First-principles data

Within vdW-DF2, ordered Sr₀.₅Ca₀.₅InSn₄ in C2/m is found to have a density of states within about 0.4 eV of the Fermi level of 0.441 states/eV per atom.

CuPt₂B in Imma was studied in r²SCAN+SOC, where its density of states within about 0.4 eV of the Fermi level equals 0.341 states/eV per atom.

WNbTa₄ in Amm2 was studied in r2SCAN, where its density of states within about 0.4 eV of the Fermi level equals 1.100 states/eV per atom, its highest zone-centre vibration of the computed cell equals 202.7 cm⁻¹ and its energy of mixing from Nb5W and Ta5W in the Cmmm structure equals -2.262 meV/atom.

Within OFR2, ordered ZrTe₀.₇₅Se₁.₂₅ in Cm is found to have a density of states within about 0.4 eV of the Fermi level of 0.171 states/eV per atom.

Within revTPSS, VTa3Nb2C6 in P3m1 is found to have a density of states within about 0.4 eV of the Fermi level of 0.372 states/eV per atom.

Ti4Nb7Mo in I4/mmm was studied in HSE06, where its density of states within about 0.4 eV of the Fermi level equals 1.266 states/eV per atom.

Within HSE06, SnCuBaGe₂ in I4mm is found to have a density of states within about 0.4 eV of the Fermi level of 0.240 states/eV per atom, a highest zone-centre vibration of the computed cell of 187.8 cm⁻¹ and an energy of mixing from BaCuSn3 and BaCuGe3 in the I4mm structure of 24.72 meV/atom.

Within rev-vdW-DF2, PtAl in Pmma (lattice parameters set to CoPt values) is found to have a density of states within about 0.4 eV of the Fermi level of 0.271 states/eV per atom.

Ga₂Mg₆N in Fm3̄m was studied in r²SCAN+D3(BJ), where its density of states within about 0.4 eV of the Fermi level equals 0.368 states/eV per atom.

Nb₃TaBC₃ in Cm was studied in SCAN, where its density of states within about 0.4 eV of the Fermi level equals 0.322 states/eV per atom.

Cu₃Mg₃S₄Te₂ in P3m1 was studied in MS-PBEl, where its density of states within about 0.4 eV of the Fermi level equals 0.585 states/eV per atom.

Within LDA, La₆As₂SbBi₃ in C2/m (under 6 GPa) is found to have a density of states within about 0.4 eV of the Fermi level of 0.239 states/eV per atom.

Within r2SCAN, A15 SnV₃ is found to have a density of states within about 0.4 eV of the Fermi level of 1.275 states/eV per atom.

Pd₂HfLu in Pm was studied in optB86b-vdW, where its density of states within about 0.4 eV of the Fermi level equals 0.618 states/eV per atom.

ZrSc₂Ba₃O₉ in P3̄m1 (+4.5% equibiaxial strain in (112̄0)) was studied in LDA, where its density of states within about 0.4 eV of the Fermi level equals 0.802 states/eV per atom.

Within HSE06, La3ZnN in P4/mmm is found to have a density of states within about 0.4 eV of the Fermi level of 0.714 states/eV per atom.

Within LDA, ordered Sn₀.₂₅Ge₀.₇₅ in Cm is found to have a density of states within about 0.4 eV of the Fermi level of 0.045 states/eV per atom.

Sc₃In₂P₄N in Cm was studied in PBEsol, where its density of states within about 0.4 eV of the Fermi level equals 0.226 states/eV per atom.

MoTi5N6 in P4/mmm was studied in HSE06, where its density of states within about 0.4 eV of the Fermi level equals 0.373 states/eV per atom.

LaAgIn5 in P4/mmm was studied in HSE06, where its density of states within about 0.4 eV of the Fermi level equals 0.353 states/eV per atom, its shear modulus (Hill average) equals 22.45 GPa, its Young's modulus (Hill average) equals 59.06 GPa, its elastic constant C11 equals 92.94 GPa, its elastic constant C12 equals 22.66 GPa and its elastic constant C13 equals 40.05 GPa.

TaHfO₄ in I4₁md (lattice parameters set to HfVO₄ values) was studied in PBEsol+SOC, where its density of states within about 0.4 eV of the Fermi level equals 0.422 states/eV per atom.

Cu₄MgP₂ in P4₂/mnm (-2.4% equibiaxial strain in (001)) was studied in PBEsol, where its density of states within about 0.4 eV of the Fermi level equals 0.156 states/eV per atom, its energy relative to the unstrained cell equals 8.535 meV/atom and its mean in-plane stress, positive in tension equals -4.520 GPa.

Within PBEsol, ordered BaRh₂GaAs₀.₅P₀.₅ in Amm2 is found to have a density of states within about 0.4 eV of the Fermi level of 0.336 states/eV per atom, a shear modulus (Hill average) of 45.47 GPa, a Young's modulus (Hill average) of 112.8 GPa, a highest zone-centre vibration of the computed cell of 364.7 cm⁻¹, an energy of mixing from BaRh2GaAs and BaRh2GaP in the I4mm structure of 1.562 meV/atom and a Poisson's ratio (Hill average) of 0.240.

Within PBEsol+SOC, Au₅Cr in Cmmm is found to have a density of states within about 0.4 eV of the Fermi level of 0.436 states/eV per atom, a largest spin moment on one atom of 3.569 μB and a largest orbital moment on one atom, in size of 0.027 μB.

Within r2SCAN, Li₄WTa₅ in Cmmm is found to have a density of states within about 0.4 eV of the Fermi level of 0.702 states/eV per atom, a highest zone-centre vibration of the computed cell of 413.4 cm⁻¹ and an energy of mixing from Ta3Li2 and W3Li2 in the I4/mmm structure of -46.50 meV/atom.

RhTaZr₂ in Cmmm was studied in LDA, where its density of states within about 0.4 eV of the Fermi level equals 0.912 states/eV per atom.

AlB2-type lutetium diboride in P6/mmm was studied in LDA, where its density of states within about 0.4 eV of the Fermi level equals 0.287 states/eV per atom.

LaZnCd in P63/mmc was studied in LDA, where its density of states within about 0.4 eV of the Fermi level equals 0.755 states/eV per atom, its shear modulus (Hill average) equals 26.50 GPa, its Young's modulus (Hill average) equals 69.20 GPa, its highest zone-centre vibration of the computed cell equals 160.9 cm⁻¹, its Poisson's ratio (Hill average) equals 0.305 and its longitudinal speed of sound in a polycrystal equals 3.536 km/s.

Within r2SCAN, NiNbSi in P4/nmm is found to have a density of states within about 0.4 eV of the Fermi level of 0.666 states/eV per atom.

Within PBEsol, TiW₄NbC₆ in P6̄m2 is found to have a density of states within about 0.4 eV of the Fermi level of 0.425 states/eV per atom, a spin polarisation near the Fermi level of 8.13 %, a shear modulus (Hill average) of 199.4 GPa, a Young's modulus (Hill average) of 502.4 GPa, an elastic constant C11 of 614.3 GPa and an elastic constant C12 of 215.7 GPa.

Within mBEEF, NbTaHfC₂ in C2 is found to have a density of states within about 0.4 eV of the Fermi level of 0.300 states/eV per atom.

NbVNi2 in Imma was studied in HSE06, where its density of states within about 0.4 eV of the Fermi level equals 0.527 states/eV per atom, its highest zone-centre vibration of the computed cell equals 292.3 cm⁻¹ and its energy of mixing from NbNi and VNi in the P4/nmm structure equals 41.57 meV/atom.